Computed values

Formula  System  Method  Remark  lg(k_des/s⁻¹), molecular desorption, T = 150 °C  lg(k_des/s⁻¹), molecular desorption, T = 250 °C  lg(k_des/s⁻¹), molecular desorption, T = 350 °C  lg(k_des/s⁻¹), molecular desorption, T = 450 °C
amorphous SiO2 with 4.1 OH/nm²  inhibitor layer of imidazole (bound by imidazole → imidazole*), 1.45 nm² supercell, coverage of 0.7 molecules/nm²  transition-state theory on rev-vdW-DF2//r2SCAN+rVV10  r2SCAN+rVV10 missed its lab check on layers' densities and losses; one patch of a glass that a learned potential made; the slab has a lower form; this layer may not form  2.7  5.5  7.3  8.6